According to Boltzmann equation in r2SCAN+rVV10, CdInPS [R3m, no. 160] has a share of the lattice thermal conductivity that is tunnelling between modes at 300 K by the Boltzmann equation in r2SCAN of 0.31 %, a ratio of the best direction's lattice thermal conductivity to the worst's at 300 K by the Boltzmann equation in r2SCAN of 1.10, a lattice thermal conductivity in its worst direction at 300 K by the Boltzmann equation in r2SCAN of 16.51 W/(m K), a mean width of the phonons, as a share of their frequency, at 300 K by the Boltzmann equation in r2SCAN of 0.63 % and a mean lattice thermal conductivity at 300 K by the Boltzmann equation in r2SCAN of 17.61 W/(m K).
At the Boltzmann equation in r2SCAN level, stannite Cu2ZnGeS4 [I-42m, no. 121] shows a share of the lattice thermal conductivity that is tunnelling between modes at 300 K by the Boltzmann equation in r2SCAN of 1.78 %, a ratio of the best direction's lattice thermal conductivity to the worst's at 300 K by the Boltzmann equation in r2SCAN of 1.15, a lattice thermal conductivity in its worst direction at 300 K by the Boltzmann equation in r2SCAN of 8.39 W/(m K), a mean width of the phonons, as a share of their frequency, in r2SCAN at 300 K of 2.4 % and a mean lattice thermal conductivity at 300 K by the Boltzmann equation in r2SCAN of 9.20 W/(m K).